DFT results

Task: estimate the PET-OMat-S (machine-learned potential) result for tetragonal CdAlPd6 (P4/mmm, tetragonal) (remark: doubtful: the cell and its end members may not have kept one structure).
Answer: energy of mixing from Pd3Cd and Pd3Al in the Pm-3m structure 5.156 meV/atom

Task: estimate the mBEEF result for Pd12Al3Cd (Im-3m) (remark: doubtful: the cell and its end members may not have kept one structure).
Answer: energy of mixing from Pd3Cd and Pd3Al in the Pm-3m structure 7.143 meV/atom